compound, functional, remark, result
CoP metallic glass (atomic ratio Co:P = 89:11), r²SCAN, a learned potential made the glass; some cells are partly ordered, harmonic heat capacity (500 K) 0.432 J/(g K); harmonic heat capacity (600 K) 0.436 J/(g K)
"a-Si–B–Al–Ge–O (10.6 at.% Si, 9.9 at.% B, 9.1 at.% Al, 6.9 at.% Ge and 63.5 at.% O)", r²SCAN+rVV10, a learned potential made the glass, harmonic heat capacity (100 K) 0.264 J/(g K); harmonic heat capacity (150 K) 0.401 J/(g K); harmonic heat capacity (200 K) 0.517 J/(g K); harmonic heat capacity (250 K) 0.614 J/(g K); harmonic heat capacity (300 K) 0.695 J/(g K); harmonic heat capacity (400 K) 0.817 J/(g K)
"a-Si–B–O–N (38.4 at.% Si, 3.8 at.% B, 8.7 at.% O and 49.2 at.% N)", r²SCAN+rVV10, a learned potential made the glass, harmonic heat capacity (100 K) 0.166 J/(g K); harmonic heat capacity (150 K) 0.317 J/(g K); harmonic heat capacity (200 K) 0.460 J/(g K); harmonic heat capacity (250 K) 0.588 J/(g K); harmonic heat capacity (300 K) 0.697 J/(g K); harmonic heat capacity (400 K) 0.863 J/(g K)
amorphous Zr88Y12 oxynitride with 23% N, r²SCAN+rVV10, a learned potential made the glass, harmonic heat capacity (100 K) 0.172 J/(g K); harmonic heat capacity (150 K) 0.271 J/(g K); harmonic heat capacity (200 K) 0.347 J/(g K); harmonic heat capacity (250 K) 0.402 J/(g K); harmonic heat capacity (300 K) 0.442 J/(g K); harmonic heat capacity (400 K) 0.492 J/(g K)